{"formula": "Tl2MnTi2S6", "sg": "C2/m", "xc": "r2SCAN", "nearest-neighbour Ti–S distance [Å]": 2.45, "nearest-neighbour Mn–S distance [Å]": 2.55, "nearest-neighbour Tl–S distance [Å]": 3.13}
{"formula": "NaBiCoF6", "sg": "P-31c", "xc": "r²SCAN+U", "nearest-neighbour Co–F distance [Å]": 2.05, "nearest-neighbour Na–F distance [Å]": 2.24, "nearest-neighbour Bi–F distance [Å]": 2.28}
{"formula": "RbMn4S8", "sg": "R-3m", "xc": "r2SCAN", "nearest-neighbour Mn–S distance [Å]": 2.34, "nearest-neighbour Rb–S distance [Å]": 3.40}
{"formula": "C18H14N2", "sg": "Pc", "xc": "r²SCAN+rVV10", "nearest-neighbour H–N distance [Å]": 1.05, "nearest-neighbour C–H distance [Å]": 1.08, "nearest-neighbour C–N distance [Å]": 1.32, "nearest-neighbour spacing d(C–C) [Å]": 1.37}
{"formula": "Au1 Ba1 Ga1 In2", "sg": "I4mm", "xc": "r2SCAN", "nearest-neighbour Au–Ga distance [Å]": 2.58, "nearest-neighbour Au–In distance [Å]": 2.84, "nearest-neighbour Ba–Ga distance [Å]": 3.54}
{"formula": "Ir1 Pt12 Rh3", "sg": "P4/mmm", "xc": "r2SCAN", "nearest-neighbour Ir–Pt distance [Å]": 2.76, "nearest-neighbour spacing d(Pt–Pt) [Å]": 2.76, "nearest-neighbour Rh–Pt distance [Å]": 2.76}
{"formula": "Ag1 Co1 F6 In1", "sg": "P-31c", "xc": "r²SCAN+U", "nearest-neighbour Co–F distance [Å]": 2.05, "nearest-neighbour In–F distance [Å]": 2.09, "nearest-neighbour Ag–F distance [Å]": 2.46}
{"formula": "Ni(OH)Cl", "sg": "R3m", "xc": "r²SCAN+U+rVV10", "nearest-neighbour O–H distance [Å]": 0.97, "nearest-neighbour Ni–O distance [Å]": 2.08, "nearest-neighbour Ni–Cl distance [Å]": 2.41}
{"formula": "As1 Se1 Y1", "sg": "I4/mmm", "xc": "r2SCAN", "nearest-neighbour spacing d(As–As) [Å]": 2.76, "nearest-neighbour Y–Se distance [Å]": 2.88}
{"formula": "Ca2 Cu3 P4 Zn1", "sg": "P-4m2", "xc": "r2SCAN", "nearest-neighbour Cu–P distance [Å]": 2.30, "nearest-neighbour Zn–P distance [Å]": 2.46, "nearest-neighbour Ca–Cu distance [Å]": 3.10}
{"formula": "F6 Na1 Pu1 Rb1", "sg": "P-31c", "xc": "r2SCAN", "nearest-neighbour Pu–F distance [Å]": 2.16, "nearest-neighbour Na–F distance [Å]": 2.31, "nearest-neighbour Rb–F distance [Å]": 2.83}
{"formula": "Ag1 Bi2 O6 Ta1", "sg": "P2_1/c", "xc": "r2SCAN", "nearest-neighbour Ta–O distance [Å]": 1.95, "nearest-neighbour Bi–O distance [Å]": 2.08, "nearest-neighbour Ag–O distance [Å]": 2.21}
{"formula": "pectolite (NaCa2Si3O8(OH))", "xc": "r2SCAN", "nearest-neighbour H–O distance [Å]": 1.04, "nearest-neighbour Si–O distance [Å]": 1.60, "nearest-neighbour Na–O distance [Å]": 2.30, "nearest-neighbour Ca–O distance [Å]": 2.31}
{"formula": "Ga1 Ge3 Ni4 Sc2", "sg": "P-4m2", "xc": "r2SCAN", "nearest-neighbour Ni–Ge distance [Å]": 2.25, "nearest-neighbour Ni–Ga distance [Å]": 2.36, "nearest-neighbour Sc–Ni distance [Å]": 2.94}
{"formula": "Fe1 Ir1 Rh4", "sg": "Pmmm", "xc": "r2SCAN", "nearest-neighbour spacing d(Rh–Rh) [Å]": 2.63, "nearest-neighbour Fe–Rh distance [Å]": 2.66, "nearest-neighbour Rh–Ir distance [Å]": 2.68}
{"formula": "B1 F1 Mg2 O3", "sg": "Pnma", "xc": "r2SCAN", "nearest-neighbour B–O distance [Å]": 1.35, "nearest-neighbour Mg–O distance [Å]": 2.00, "nearest-neighbour Mg–F distance [Å]": 2.06}
{"formula": "magnesium scandium selenide", "sg": "I-42d", "xc": "r2SCAN", "nearest-neighbour Mg–Se distance [Å]": 2.60, "nearest-neighbour Sc–Se distance [Å]": 2.68}
{"formula": "Pd6AlSb2", "sg": "P-62m", "xc": "r2SCAN", "nearest-neighbour Pd–Al distance [Å]": 2.51, "nearest-neighbour Pd–Sb distance [Å]": 2.65}
{"formula": "Ba3 La1 O9 Pu2", "sg": "C2/m", "xc": "r2SCAN", "nearest-neighbour Pu–O distance [Å]": 2.13, "nearest-neighbour La–O distance [Å]": 2.34, "nearest-neighbour Ba–O distance [Å]": 2.80}
{"formula": "Ta1 Ti2 Zn6", "sg": "P6/mmm", "xc": "r2SCAN", "nearest-neighbour spacing d(Zn–Zn) [Å]": 2.43, "nearest-neighbour Ta–Zn distance [Å]": 2.84, "nearest-neighbour Ti–Zn distance [Å]": 2.84}
{"formula": "Sr2VMoO6", "sg": "Pmmm", "xc": "r²SCAN+U", "nearest-neighbour V–O distance [Å]": 1.85, "nearest-neighbour Mo–O distance [Å]": 1.89, "nearest-neighbour Sr–O distance [Å]": 2.73}
{"formula": "Mg1 O1 Y2 Zr1", "sg": "P4/mmm", "xc": "r2SCAN", "nearest-neighbour Zr–O distance [Å]": 2.27, "nearest-neighbour Y–O distance [Å]": 2.41, "nearest-neighbour Y–Mg distance [Å]": 3.30}
{"formula": "As1 Na2 Te2", "sg": "P2_12_12_1", "xc": "r²SCAN+rVV10", "nearest-neighbour spacing d(As–As) [Å]": 2.50, "nearest-neighbour As–Te distance [Å]": 2.59, "nearest-neighbour Na–As distance [Å]": 3.03, "nearest-neighbour Na–Te distance [Å]": 3.12}
{"formula": "Ag1 Bi1", "sg": "P6_3/mmc", "xc": "r²SCAN+rVV10", "nearest-neighbour spacing d(Ag–Ag) [Å]": 2.80, "nearest-neighbour Ag–Bi distance [Å]": 2.98}
{"formula": "MnGa5", "sg": "I4/mcm", "xc": "r2SCAN", "nearest-neighbour Mn–Ga distance [Å]": 2.44}
{"formula": "La6 P2 Pt1 S3", "sg": "C2/m", "xc": "r²SCAN+rVV10", "nearest-neighbour La–P distance [Å]": 2.95, "nearest-neighbour La–S distance [Å]": 2.95, "nearest-neighbour La–Pt distance [Å]": 2.97}
{"formula": "Ag1 Ca1 Cu1 Si2", "sg": "I-4m2", "xc": "r2SCAN", "nearest-neighbour spacing d(Si–Si) [Å]": 2.31, "nearest-neighbour Ag–Si distance [Å]": 2.50, "nearest-neighbour Cu–Si distance [Å]": 2.50, "nearest-neighbour Ca–Si distance [Å]": 3.15}
{"formula": "lanthanum aluminum germanide", "sg": "P-6m2", "xc": "r2SCAN", "nearest-neighbour Al–Ge distance [Å]": 2.48, "nearest-neighbour La–Al distance [Å]": 3.33}
{"formula": "NaPtPb2", "sg": "Cmcm", "xc": "r2SCAN", "nearest-neighbour Pt–Pb distance [Å]": 2.86, "nearest-neighbour Na–Pt distance [Å]": 3.11}
{"formula": "Na4PuO4", "sg": "C2/m", "xc": "r2SCAN", "nearest-neighbour Pu–O distance [Å]": 2.18, "nearest-neighbour Na–O distance [Å]": 2.30}
{"formula": "Ga1 Pd6 Si1 Sr2", "sg": "C2/m", "xc": "r2SCAN", "nearest-neighbour Pd–Si distance [Å]": 2.36, "nearest-neighbour Pd–Ga distance [Å]": 2.51, "nearest-neighbour Sr–Pd distance [Å]": 3.13}
{"formula": "Al3 Ga3 Zn5", "sg": "C2", "xc": "r2SCAN", "nearest-neighbour Ga–Al distance [Å]": 2.59, "nearest-neighbour Zn–Ga distance [Å]": 2.59}